DFT results

unpassivated Mo(110) surface, reaction BCl3 → BCl2* + Cl* (dissociative adsorption), 1.12 nm² simulation cell | r2SCAN+rVV10 (remark: this method missed its lab check on barriers) | E_a from the adsorbed state: 0.07 eV | relative energy of the transition state (zero = separated reactants): -2.30 eV | reverse barrier height E_b,rev: 1.06 eV
bare (0001)-oriented α-Al2O3 substrate, reaction SiMe3Cl → SiMe3* + Cl* (dissociative adsorption), 1.37 nm² simulation cell | RPBE//r2SCAN+rVV10 (remark: r2SCAN+rVV10 missed its lab check on barriers) | E_a from the adsorbed state: 1.43 eV | relative energy of the transition state (zero = separated reactants): 1.21 eV | reverse barrier height E_b,rev: 1.43 eV
Cl-terminated Si0.5Ge0.5(100)-(2×1) with one Cl per dimer atom, etch step (*Ge)(*Si)(*SiCl)GeCl + Cl2(g) → (*Si)(*SiCl)GeCl2 + *GeCl (Cl2 breaking the Ge-Ge back bond), at the Ge that starts bonded to Cl at 2.16, Si at 2.40, Si at 2.47 and Ge at 2.44 Å, whose 2.44 Å bond breaks, 1.22 nm² cell | RPBE//r2SCAN+rVV10 (remark: r2SCAN+rVV10 missed its lab check on barriers; a lower path may exist; one random arrangement of the alloy) | E_a (from the adsorbed state): 1.90 eV | transition state energy E_TS referenced to the free reactants: 2.01 eV | back-reaction barrier: 1.95 eV | overall forward barrier (maximum energy rise between any two states in reaction order): 2.01 eV
hydrogen-terminated silicon (110) surface with one H atom on each topmost Si, reaction Si-H* + MoO2Cl2 → Si-Cl* + MoHO2Cl, 1.25 nm² periodic slab model | rev-vdW-DF2//r2SCAN+rVV10 (remark: r2SCAN+rVV10 missed its lab check on barriers) | activation barrier relative to the adsorbed state: 1.27 eV | ΔE_TS (vs. separated reactants): 0.94 eV
clean NiSi(010) (Pnma setting, b the shortest axis), etch step HCl(g) → Cl (on 2 Ni) + H (on 1 Si) (HCl breaking its H-Cl bond), in-plane supercell area: 1.13 nm2 | r2SCAN+rVV10 (remark: not checked against measurements; the surface is metastable, as it has a lower form) | E_a from the adsorbed state: 0.00 eV | apparent activation barrier relative to the separated reactants: -0.41 eV | transition-state energy relative to the final state, E_TS − E_FS: 1.17 eV | largest cumulative energy rise between any state and a later one on the reaction pathway: 0.00 eV
amorphous HfO2 with 6.7 OH per nm², reaction O-H* + MoO2Cl2 → O-MoO2Cl* + HCl (first ligand exchange), 1.19 nm² cell | r2SCAN+rVV10 (remark: this method missed its lab check on barriers; one patch of a glass that a learned potential made; the saddle may be that of another motion) | E_a from the adsorbed state: 1.12 eV | relative energy of the transition state (zero = separated reactants): -0.81 eV
otherwise clean Ge(001)-2×1 in which the first atom's dimer partner is one Sb atom, reaction Cl* + H* → HCl(g) (recombinative desorption) at neighbouring atoms of two dimers in one row (Ge-Cl and Ge-H), 2.56 nm² simulation cell | RPBE//r2SCAN+rVV10 (remark: r2SCAN+rVV10 missed its lab check on barriers; no saddle was found) | E_a: 1.39 eV
hydroxylated α-quartz SiO2(0001) with 9.7 geminal silanols per nm², etch step (*O)2Si(OH)2 + SF4(g) → (*O)2SiF(OH) + SF3(OH)(g) (SF4 replacing OH), in-plane supercell area: 1.44 nm2 | rev-vdW-DF2//r2SCAN+rVV10 (remark: r2SCAN+rVV10 missed its lab check on barriers) | E_a from the adsorbed state: 0.92 eV | apparent activation barrier relative to the separated reactants: 0.68 eV | E_a,rev (from the adsorbed products): 0.84 eV | overall energy barrier, desorption included (largest energy rise from any state to any later state): 0.92 eV